Simulation summary

Task: estimate the LAK ΔSCF on r²SCAN geometries result for a Ta atom (bonded to 1 H at 1.88 Å, 1 O at 2.06 Å and 5 N at 2.11 to 2.40 Å; bonded to the added H; 0.4 Å outside the electrode's outer plane) at H on O's site (1.9 Å into the amorphous HfO2 from the electrode's outer plane) in a stack of TaN(001)/a-HfO<sub>2</sub>/TaN(001) (+4.8 O/nm²) (remark: atoms' shifts narrowly missed their lab check; one small model of the interface; the stack has a lower, rebuilt form; includes a wider rearrangement of the stack; atoms move off their sites).
Answer: difference of the Ta 4f binding energy from that of gaseous TaF5 (the solid's counted from the Fermi level, and the gas's from the vacuum level) -11.13 eV and core-level Ta 4f binding-energy shift (relative to the mean line inside the electrode without the defect) 0.65 eV

Q: What does r²SCAN ΔSCF give for a Ta atom (bonded to 5 N at 2.22 to 2.28 Å; 1.8 Å from the defect's centre; 4.4 Å into the electrode from the electrode's outer plane) at an N vacancy (4.4 Å into the electrode from the electrode's outer plane) in a stack of TaN(001)/a-Al<sub>2</sub>O<sub>3</sub>/TaN(001) (+4.8 O/nm²) (remark: atoms' shifts narrowly missed their lab check; one small model of the interface; the stack has a lower, rebuilt form)?
A: The difference of the Ta 4f binding energy from that of gaseous TaF5 (the solid's counted from the Fermi level, and the gas's from the vacuum level) is -12.09 eV and the core-level Ta 4f binding-energy shift (relative to the mean line inside the electrode without the defect) is -0.35 eV.

Task: estimate the r²SCAN ΔSCF result for a Ta atom (bonded to 6 O at 1.87 to 2.18 Å; bonded to the added O; 3.2 Å into the amorphous Ta2O5 from the electrode's outer plane) at interstitial O (1.8 Å into the amorphous Ta2O5 from the electrode's outer plane) in a stack of TiN(001)/a-Ta<sub>2</sub>O<sub>5</sub>/TiN(001) (+5.2 O/nm²) (remark: atoms' shifts narrowly missed their lab check; one small model of the interface; includes a wider rearrangement of the stack; a final state screened by an electron from the metal, up to 1 eV under the poorly screened one; the oxide's binding energies are probably too high).
Answer: difference of the Ta 4f binding energy from that of gaseous TaF5 (the solid's counted from the Fermi level, and the gas's from the vacuum level) -10.17 eV